First-principles data

Calculations on K4SnPbSe2Te2 (space group Pm) with r2SCAN+rVV10+SOC yield a volume of 39 Å³/atom.